Computed values

Formula	Space group	Functional	Lowest optical phonon frequency at Γ (imaginary shown as negative) [cm⁻¹]
monoclinic Sc$_{4}$NbTe$_{4}$	C2/m, No. 12	r²SCAN	58.83